DFT results

Ca3P4Si [Pnma]
functional: HSE06
calculated minimum direct band gap: 1.92 eV
calculated band gap in the presence of spin-orbit coupling: 1.92 eV

La2Zn4SnGe3 [P-4m2]
functional: r²SCAN
Drude plasma frequency: 4.61 eV
square root of the mean-square Fermi velocity: 7.61 ×10⁵ m/s
bulk resistivity × electron mean free path: 19.5 ×10⁻¹⁶ Ω m²
smallest intraband plasma frequency: 1.77 eV
largest principal value of ω_p: 5.51 eV
ρ × λ (best axis): 14.0 ×10⁻¹⁶ Ω m²

La5O24Y11 [P1]
functional: r²SCAN
G: 55.2 GPa
Young's modulus of elasticity: 146 GPa
Poisson coefficient: 0.32
density ρ: 5.34 g/cm^3
bulk modulus B: 136 GPa
universal anisotropy index A^U: 0.12

NpBr4 [C2/m]
functional: r²SCAN+rVV10 shifted to the HSE06 gap
static index of refraction (electronic only): 2.09
optical dielectric constant: 4.37
index of refraction at 589 nm: 2.29
static electronic birefringence: 0.131
birefringence at 589 nm: 0.186
threshold energy for direct absorption of 1 per micrometer: 2.27 eV

CuP3Pd4Y2 [P-4m2]
functional: r²SCAN
principal EFG component V_zz at the Y site: -1.82 ×10²¹ V/m²
Y quadrupolar asymmetry parameter η_Q: 0.32
principal EFG component V_zz at the Cu site: 1.99 ×10²¹ V/m²
Cu quadrupolar asymmetry parameter η_Q: 0.00
Cu NQCC (absolute value): 10.6 MHz
highest zero-field quadrupole resonance frequency of the Cu nuclei: 5.30 MHz

Sr4Au3Ge [Pmm2]
functional: r²SCAN
⟨q_Bader⟩(Sr): 1.35 e
⟨q_Bader⟩(Au): -1.34 e
⟨q_Bader⟩(Ge): -1.38 e

BiCa2CdP [Cmc2_1]
functional: r²SCAN+rVV10
effective mass of electrons: 0.17 m_e

Ca3Cu3Ga8 [C2/m]
functional: r²SCAN
interband part of Im ε(ω) at a photon energy of 3 eV: 12
interband part of Im ε(ω) at a photon energy of 5 eV: 6.0